With ωB97M-V/SMD//B3LYP-D4 with 12 explicit outer waters and a learned potential's vibrations, we obtain for the aqueous conversion of [Ru(HO2)(OH)3(H2O)2] (octahedral, triplet, ligand bound by 1 O, protonated at O) to [Ru(HO2)(OH)3(H2O)] (trigonal bipyramidal, singlet, ligand bound by 1 O, protonated at O) (balanced by liquid water; ligand, in any protonation state: peroxide) (remark: not checked against measurements; unsure by about 10 kJ/mol) a standard Gibbs free energy change at 25 °C of 21.0 kJ mol⁻¹.

With ωB97M-V//ωB97X-D3(BJ), we obtain for the gas-phase reaction Si₃Cl₈⁺ → SiCl₃SiClSiCl₃⁺ (rearranged) + Cl (parent molecule: octachlorotrisilane) (remark: not checked against measurements) a ΔE_diss(0 K) of 2.56 eV.

With r2SCAN meta-GGA, we obtain for an N vacancy near the Si₃N₄/GaN interface, polar faces of GaN (1.5 Å into the amorphous Si3N4 from interface 1, the Ga face, (0001), of GaN against Si3N4, at a site bonded to 1 Ga + 2 Si) (remark: one site in one model; the defect moves or rebonds away from this site; the same calculation in HSE06 missed its lab check) an effective correlation energy U_eff at charge state 0 of -0.49 eV.

Calculations on an arsenic-on-gallium antisite in GaAs (charge +2) with r2SCAN meta-GGA (remark: such values missed their lab check, which had only other elements; one k-point can split like atoms by about 0.3 eV) yield a Ga 2p binding-energy shift from the defect-free crystal in the initial-state approximation (average of 9 atoms 4.0 Å from the defect center) of 0.53 eV and a Ga 2p binding-energy shift from the defect-free crystal in the initial-state approximation (average of 3 atoms 4.1 Å from the defect center) of 0.53 eV.